{"compound": "α-cristobalite SiO2(101) with 4.9 single silanols per nm²", "system": "surface O atom (bonded to Si, and to Fe of the adsorbate; accepting an H bond from O; 0.5 Å below the adsorbate-free surface's top heavy atom) beside the adsorbed product of the step O-Fe(C5H5)* + O3 → O-Fe(C5H5O3)* (earlier: FeCp2 binds at O-H and loses Cp as CpH), coverage 0.61 per nm²", "method": "r2SCAN on r2SCAN+rVV10 geometries", "remark": "the product may have lower forms", "ground-state Bader charge of O [e]": -1.48}
{"compound": "reaction Si₃H₈* → SiH₃SiH₂* + SiH₃* on Si-terminated CoSi₂(111) precovered with 1.8 PF₃ per nm²", "system": "1.12 nm² cell", "method": "harmonic transition-state theory on RPBE//rev-vdW-DF2", "log10 γ (reaction probability per gas-phase collision with the surface, no blocking by the layer, 300 °C)": -18.2}
{"compound": "the gas-phase dissociative ionization e⁻ + Y(NH2)(OiPr)2 → Y(NH2)(OiPr)⁺ + OiPr + 2 e⁻", "method": "r2SCAN-D4//ωB97X-D3(BJ)", "remark": "not checked against measurements", "Eth (thermochemical, 0 K) [eV]": 9.99}
{"compound": "selenium-doped AlAs (F-43m) with a dopant concentration of 6.8×10²⁰ atoms/cm³ (3.12% of the arsenic replaced)", "system": "periodic array of neutral dopants, at the undoped r2SCAN lattice, no spin-orbit coupling", "method": "HSE06 on r2SCAN geometries", "remark": "not checked against measurements", "change in VBM energy due to doping, with the host atom cores as reference [eV]": -0.058, "VBM spectral weight [%]": 98, "percentage contribution of selenium to the valence band maximum (VBM) [%]": 1.2, "conduction-band shift ΔEc relative to the undoped crystal, aligned at the host cores [eV]": -0.063, "retained spectral weight at the conduction band minimum (CBM) [%]": 98, "projection of the CBM state onto Se [%]": 2.7}
{"compound": "a single Sb adatom on bare Si(100), with buckled dimers (p(2×2))", "system": "unreacted with the surface", "method": "HSE06+D3(BJ)//r2SCAN+rVV10", "remark": "the same calculation in r2SCAN+rVV10 missed its lab check; the intact adatom is only metastable", "binding energy relative to the free atom (positive = bound) [eV]": 3.03}
{"compound": "amorphous indium gallium zinc oxide with an atomic ratio of In:Ga:Zn = 2:1:2", "system": "O atom (bonded to 2 In and 1 Ga at 1.83 to 2.15 Å) (the lower in coupling of 2 such), defect-free, quenched sample 7", "method": "LAK on r2SCAN geometries", "remark": "such values missed their lab check; a learned potential made the glass", "¹⁷O QCC (C_Q) [MHz]": 3.98}
{"compound": "β2 phase of the otherwise clean GaAs(001)-(2×4) surface", "system": "reaction AsH3(g) + CH3* → AsH2* + CH4(g) (exchange with a surface group; the molecule's H atom bonds to the surface group's C atom, and the rest of the molecule stays on the surface) at a surface Ga atom at the trench's edge, a neighbouring As bears H, 2.55 nm² cell", "method": "HSE06-D3(BJ)//r2SCAN+rVV10", "remark": "not checked against measurements", "barrier height referenced to the adsorbed state [eV]": 1.24, "TS energy vs. separated reactants [eV]": 0.40, "overall energy barrier including desorption (largest rise from any state to a later one) [eV]": 1.24}
{"compound": "amorphous In-Ga-Zn oxide (In:Ga:Zn = 5:1:6)", "system": "O atom (bonded to 2 In and 2 Zn; 3.48 Å from the defect) at interstitial H (charge -1; as a hydroxyl; nearest metals Zn at 2.4 Å, Zn at 2.4 Å, Zn at 2.4 Å, Ga at 2.6 Å and In at 2.7 Å)", "method": "r2SCAN", "remark": "not checked against measurements; a learned potential made the glass; it may ionize in a larger cell; metals trap two of the electrons, and in HSE06 such forms are almost never as stable as charge +1; includes a lasting rearrangement of the glass; without the cell's charged background, about 0.2 eV higher per unit of positive charge; with the core hole its sign may differ", "O 1s binding energy shift in the initial-state approximation, relative to the O mean in the pristine film [eV]": 0.23, "initial-state oxygen 1s core-electron binding energy minus that of the same atom without the defect [eV]": 0.08}